Calculated properties

rev-vdW-DF2 gives a single Ir atom adsorbed on monolayer WS2 (remark: the same calculation in r2SCAN+rVV10 missed its lab check on metal adatoms) an adsorption energy from the free atom (negative if bound) of -3.090 eV.
r2SCAN+rVV10 gives a single Sb adatom on Pd(100) (remark: not checked against measurements; the slab's magnetism may be an artefact) an adsorption energy from the free atom (negative if bound) of -5.334 eV.
RPBE gives one Hf adatom on H-terminated Ru(0001) with H in every fcc hollow (remark: the same calculation in r2SCAN+rVV10 missed its lab check on metal adatoms; the adatom is metastable, as it's lower once it enters or rearranges the surface) an adsorption energy from the free atom (negative if bound) of -4.886 eV.
rev-vdW-DF2 predicts that an isolated Ga adatom on clean β-Si3N4(0001) (remark: the same calculation in r2SCAN+rVV10 missed its lab check on metal adatoms; the adatom is metastable, as it's lower once it enters or rearranges the surface; the surface is metastable, as it has a lower form) has an adsorption energy from the free atom (negative if bound) of -2.946 eV.
rev-vdW-DF2 gives an isolated Y adatom on graphene (remark: the same calculation in r2SCAN+rVV10 missed its lab check on metal adatoms) an adsorption energy from the free atom (negative if bound) of -1.693 eV.
r2SCAN+rVV10 gives a single Si atom adsorbed on Fe(100) (remark: not checked against measurements) an adsorption energy from the free atom (negative if bound) of -5.776 eV.
r2SCAN+rVV10 predicts that a single H atom adsorbed on Rh(110) (remark: not checked against measurements; the slab's magnetism may be an artefact) has an adsorption energy from the free atom (negative if bound) of -2.833 eV.
r2SCAN+rVV10 gives a single Sb atom adsorbed on Hf(0001) (remark: not checked against measurements; the slab's magnetism may be an artefact) an adsorption energy from the free atom (negative if bound) of -4.571 eV.